Computed values

compound & symmetry & method & formation energy [eV/atom] \\
\hline
TlSbO3 & P-31c & optB86b-vdW & -1.33 \\
K2ZnGeS4 & #82 & DFT-r2SCAN & -1.05 \\
KNa2Bi3 & #123 & r2SCAN+rVV10 & -0.40 \\
BaSnF4 & P4/nmm & DFT-r2SCAN & -3.34 \\